{"compound": "Ga4SeS3", "space_group": "C2/m", "method": "r2SCAN+D3(BJ)", "calculated band gap [eV]": 1.87}
{"compound": "La₂GaN₃", "space_group": "C2/c, No. 15", "method": "HSE", "calculated band gap [eV]": 2.64}
{"compound": "SrNbO3", "space_group": "Pnma", "system": "(100) surface, 8.5 Å film", "method": "GGA-PBEsol", "calculated band gap [eV]": 0.00}
{"compound": "KMnF3", "system": "(100) film, about 9 Å thick, with Br for the outermost F", "method": "HSE12", "calculated band gap [eV]": 4.74}
{"compound": "CdGaBiTe", "space_group": "Cm, No. 8", "method": "HSE", "calculated band gap [eV]": 0.00}
{"compound": "TiSe (110) surface", "space_group": "Pnma, No. 62", "system": "4.5 Å thick film", "method": "r²SCAN", "calculated band gap [eV]": 0.00}
{"compound": "Sr₂FeO₃ (001) surface", "space_group": "Immm, No. 71", "system": "12.4 Å thick film", "method": "GGA-PBEsol", "calculated band gap [eV]": 0.00}
{"compound": "AgCuAl₂Te₄ (100) surface", "space_group": "I4̄2m, No. 121", "system": "9.1 Å thick film", "method": "HSEsol", "calculated band gap [eV]": 1.38}
{"compound": "ordered PbSnTe₁.₂₅Se₀.₇₅", "space_group": "Cm, No. 8", "method": "HSE", "calculated band gap [eV]": 0.81}
{"compound": "PdAuAl₄", "system": "film with its surfaces parallel to the (101) planes, parent-cubic {111} orientation, thickness of about 14 Å, with replacement of the outermost aluminum by tin", "method": "HISS", "calculated band gap [eV]": 0.00}
{"compound": "Hf₂Au₃ (110) surface", "space_group": "I4/mmm, No. 139", "system": "4.9 Å thick film", "method": "HSE", "calculated band gap [eV]": 0.00}
{"compound": "ordered HgSe₀.₂Te₀.₈ (010) surface", "space_group": "Cm, No. 8", "system": "6.8 Å thick film", "method": "HSE", "calculated band gap [eV]": 1.35}